First-principles data

When an O atom (bonded to 3 In and 1 Ga; 3.41 Å from the defect) at an O vacancy holding one H (charge -1; as H on metal; the missing O was bonded to 2 In and 1 Ga; nearest metals In at 1.6 Å, In at 2.0 Å, In at 2.9 Å, In at 3.5 Å and Ga at 3.5 Å) in low-density amorphous structure of InGaZnO4 at 5.24 grams per cubic centimetre is calculated with HSE06 on r²SCAN geometries (remark: such values missed their lab check; a learned potential made the glass; metals trap two of the electrons, and in HSE06 such forms are almost never as stable as charge +1), the ¹⁷O quadrupole coupling constant (C_Q) is -3.39 MHz.